First-principles data

DFT (r2SCAN) predicts that stannite Cu2ZnGeS4 (space group I-42m) has a calculated widest gap in the density of states around EF of 0.789 eV and a calculated HOMO-LUMO energy gap ΔEHL of 0.789 eV. Experiment gives Cu2ZnGeS4 (I-42m) a band gap of 2.25 eV (stannite, 300 K, direct).
r2SCAN+D3(BJ) predicts that Rb substituting for K in KH (space group Fm-3m) (1 in 16) has a calculated widest gap in the density of states around EF of 3.792 eV and a calculated HOMO-LUMO energy gap ΔEHL of 3.792 eV.